DFT results

InAl2 (R-3m) was studied in MACE-MPA-0 (machine-learned potential), where its V/N equals 23.7 A^3/atom. S$_{3}$Se$_{5}$Zn$_{8}$ (R3m) was studied in HSE, where its E$_{f}$ equals -0.90 eV atom⁻¹. Within HSE, Cs$_{3}$FH$_{2}$ (Immm) (-0.75% biaxial strain in the (001) plane) is found to have a calculated band gap of 3.73 eV. titanium dioxide (Pmn2$_{1}$) (on the lattice of HfO2) was studied in r²SCAN, where its frequency of the lowest Γ-point optical mode (negative values denote imaginary frequencies) equals -176.2 cm-1, its orientationally averaged electronic relative permittivity ε$_{r}$,∞ equals 7.374 and its orientationally averaged refractive index in the long-wavelength limit equals 2.716. Measurements on unstrained TiO2 (phase not stated) find a refractive index of 2.7 (in the visible). Measurements on unstrained TiO2 (rutile, P42/mnm) find an electronic permittivity of 7 (single crystal, direction not clearly stated). magnesium orthovanadate (Cmce) was studied in HSE, where its calculated smallest direct gap equals 5.108 eV. In experiments on it, the optical gap is 3.85 eV (fundamental absorption boundary, optical absorption). Within GGA-PBEsol, stannite Cu$_{2}$HgSiTe$_{4}$ (I$\bar{4}$2m) (remark: without LO-TO splitting) is found to have a highest optical phonon frequency at Γ of 348 cm-1. Within r²SCAN, As$_{3}$GaP$_{2}$Sb$_{4}$ (Imm2) is found to have a density of electronic states g(E) within roughly 0.2 eV on either side of the Fermi level of 0.309 states/eV per atom. Ba$_{2}$O$_{8}$Re$_{2}$Sr (R$\bar{3}$m) was studied in optB88-vdW (remark: not the ground state), where its maximum spin magnetic moment on a single atom equals 1.235 μ_B. Within GGA-PBEsol, C$_{2}$OZr$_{6}$ (P$\bar{3}$1m) is found to have a density of electronic states g(E) within roughly 0.2 eV on either side of the Fermi level of 0.948 states/eV per atom. Within QSGW, CdI2-type tin diselenide is found to have a calculated band gap of 1.55 eV. In the lab, it shows a band gap of 1.0 eV (n-type). Within M06, Al$_{2}$As$_{2}$GaP (I$\bar{4}$m2) is found to have a calculated band gap of 2.83 eV. Within LDA, cadmium stannate (C2/m) is found to have a calculated smallest direct gap of 0.637 eV. Within PET-OMat-S+D3(BJ) (machine-learned potential), gallium monochloride (Cmcm) (+0.8% uniaxial strain along [001]) (remark: doubtful: it relaxed to a cell whose proportions differ from the given one's by over 8%; without LO-TO splitting) is found to have a highest optical phonon frequency at Γ of 312 cm-1. Within HSE, Al$_{6}$Si$_{5}$ (R$\bar{3}$c) (-0.8% biaxial strain in the (0001) plane) is found to have a calculated band gap of 0.91 eV. Ti4AuC2S (P-6m2) (on the lattice of V4AuC2S) was studied in GGA-PBEsol, where its intrinsic resistivity at 300 K equals 44.0 μΩ cm. BaGaPtSr (R3m) was studied in MACE-MPA-0 (machine-learned potential), where its elastic tensor component C$_{44}$ equals 5.07 GPa, its VRH Poisson's ratio equals 0.294, its aggregate compressional wave velocity V$_{P}$ equals 2.196 km/s, its transverse elastic wave velocity in the polycrystal equals 1.187 km/s and its Debye temperature derived from elastic moduli equals 118.8 K.